Simulation summary

Q: What does optB88-vdW on rev-vdW-DF2 geometries give for an ordered monolayer of the phosphonic acid C11H23O3P (R-PO(OH)2 → RPO3H* + ½ H2, R = undec-10-enyl) on clean TiN(100) surface (packing density 3.74 molecules/nm², 1 per supercell) (remark: this kind of calculation missed its lab check; such changes were mostly too negative; noisy by about 0.05 eV)?
A: The work function change upon coating is 0.72 eV.

Task: estimate the HSE06 result for a substitutional arsenic impurity at the nitrogen site neighboring a substitutional calcium impurity at the gallium site in gallium nitride (most stable geometry for each charge state) (remark: not checked against measurements).
Answer: relaxation volume for q = +2, E_F at the VBM 25.4 Å^3, relaxation volume of the defect with charge +2, electron chemical potential at the CBM 37.6 Å^3, dΔE_f/dε for (001) in-plane biaxial strain (positive in tension), q = +2, ε_F = 0 at the VBM -457 meV/%, strain derivative of the defect formation energy for uniaxial stress along [100] (tensile strain positive), charge state +2, E_F at the VBM, minimum over defect orientations -229 meV/% and upper limit over orientations of the formation energy vs. tensile strain slope, uniaxial stress along [100], charge +2, Fermi energy at the valence band edge -41 meV/%

Task: estimate the r²SCAN molecular dynamics result for one impact of a neutral 25 eV Kr atom on MoS2 in the monolayer limit (incident at 90° to the surface plane, undeflected path 1.44 Å from one S and 1.89 Å from a second, both in the topmost layer, target temperature 0 K, depth increasing inward from the highest host atom) (remark: one trajectory, not a mean).
Answer: projectile kinetic energy E_k at time 95 fs 0.08 eV, projectile kinetic energy E_k at time 167.2 fs 3.92 eV, projectile kinetic energy E_k at time 186 fs 6.81 eV, projectile kinetic energy E_k at time 201.9 fs 7.92 eV and projectile kinetic energy E_k at time 231.7 fs 8.40 eV

Q: What does r²SCAN+rVV10 give for the band of the N-H stretch of hydrogen-bonded NH2 bonded to Hf and Si (the lower in wavenumber of 2 such; one mode per cell) at the reacting site before the step N-HfCl2(NH2)* + NH3 → N-HfCl(NH2)2* + HCl (earlier: HfCl4 binds at N-H and loses Cl as HCl, then NH3 replaces the grafted group's Cl with NH2, releasing HCl) on β-Si3N4(0001) functionalized with NH2 at 6.0/nm² and NH at 6.0/nm² (lateral cell size 1.5 nm²) (remark: such values missed their lab check in r2SCAN+rVV10)?
A: The harmonic wavenumber is 3195 cm^-1 and the harmonic wavenumber with deuterium substituted for hydrogen is 2322 cm^-1.

Q: What does ωB97M-V//r²SCAN+rVV10 give for the reaction In(CH3COO)* + F* + CH3COOH(g) → In(CH3COO)2* + HF(g) at a top In atom (originally bonded to 3 O and 3 F) on fluorinated bixbyite In2O3(111), with 3.4 F per nm² (1.78 nm² cell) (remark: not checked against measurements; a state may be metastable)?
A: The energy of reaction for ligand uptake is -0.19 eV.

Task: estimate the HSE06 ΔSCF on r²SCAN geometries result for a substitutional calcium impurity at the aluminum site neighboring a substitutional nitrogen impurity at the oxygen site in alpha-alumina (charge 0, atom: Al with 5 O at 1.77 to 2.16 Å and 1 N at 1.90 Å, 1.9 Å from the defect) (remark: such values missed their lab check, which had only other elements).
Answer: Al 2p binding energy shift with respect to the pristine bulk -0.17 eV

Task: estimate the r²SCAN-D4//ωB97X-D3(BJ) result for gaseous Fe(cod)⁻ (quartet, anion of: (1,5-cyclooctadiene)iron) (remark: the doublet is spin-contaminated, so the true gap may differ much; a ground state's spin is unsure; more diffuse functions might bind the anion more).
Answer: electronic energy difference E(doublet) − E(quartet) 0.20 eV

Task: estimate the r²SCAN+rVV10//rev-vdW-DF2 result for the reaction HCOOH* → COOH* + H* on Ru(0001) precovered with 2.5 acac per nm² (1.59 nm² cell, acac: acetylacetonate) (remark: the same calculation in rev-vdW-DF2 missed its lab check on clean surfaces' barriers; the saddle is mainly another motion than the bond's breaking).
Answer: barrier height from the adsorbed reactant to the transition state 0.18 eV and reverse activation barrier from the separately adsorbed products 0.98 eV

Q: What does DD-PBE0 on HSE06 geometries give for Cl on O's site next to Zn on Ga's site in β-Ga2O3 [C2/m] (charge +1, spin 1/2, on the Ga site with 4 O at a mean 1.84 Å and the O site with 3 Ga at a mean 1.91 Å, about C1 symmetry, nucleus: Ga with 4 O at 1.81 to 1.89 Å, 3.26 Å from the atom with the most spin)?
A: The integrated spin magnetization in the atom's Voronoi volume is -0.003 electrons.

Q: What does r²SCAN ΔSCF on r²SCAN+rVV10 geometries give for a C atom (bonded to 3 H and N; one of 6 alike) of intact adsorbed HfCp(NMe2)3 on (100)-oriented Si0.5Ge0.5 with a bare surface (tilted dimers, p(2×2) superstructure) (surface coverage 0.82 nm⁻²) (remark: its lab check passed, but had no case like this; one random arrangement of the alloy; partly dissociated, with a bond stretched by over 18%; at best metastable, as a reacted form is lower)?
A: The BE(C 1s) relative to E_vac of the surface prior to adsorption (single-line experimental calibration) is 290.08 eV.

Task: estimate the r2SCAN result for an O atom (neighbours Ga at 1.86 Å (which has 3 O), Ga at 1.87 Å (4 O), In at 2.18 Å (5 O); 2.92 Å from the defect) at an O vacancy with one H 2.3 Å away (charge 0; as H on metal; the missing O was bonded to 2 Ga and 1 Zn; the metals nearest to the vacant site are Ga at 1.6 Å, Zn at 2.6 Å, Ga at 2.9 Å, Zn at 3.4 Å and Ga at 3.4 Å) in amorphous In-Ga-Zn-O (In:Ga:Zn = 2:3:1) (remark: not checked against measurements; a learned potential made the glass; this form is never the stable one in HSE06).
Answer: ¹⁷O a_iso -84.0 MHz, principal ¹⁷O hyperfine coupling constant of smallest magnitude -73.0 MHz, intermediate-magnitude principal value of the ¹⁷O hyperfine tensor -74.0 MHz and largest-magnitude principal value of the ¹⁷O hyperfine tensor -106 MHz

Q: What does RPBE//rev-vdW-DF2 give for the reaction CO* → C* + O* on Al/Co-terminated CoAl(110) precovered with 6.6 O per nm² (simulation cell of 0.91 nm² in the surface plane) (remark: the program warned about an electronic state)?
A: The barrier height from the adsorbed reactant to the transition state is 1.90 eV.